Calculated properties

When a neutral vacancy on the chromium sublattice (V_Cr) in rhombohedral Ti₂Cr₂CN₃ [R3̄m] (supercell of 32 atoms) is calculated with DFT (r2SCAN), the mean radial shift ⟨Δr⟩ of the defect's first neighbours (negative if inward) is 0.073 Å and the maximum host-atom displacement Δr_max is 0.109 Å.
We ran PET-OMat-S+D3(BJ) (machine-learned potential) on the (10-10) surface of ZrMoN2 [P31m] (10.6 Å film) and found that its surface energy γ is 3.16 J/m^2.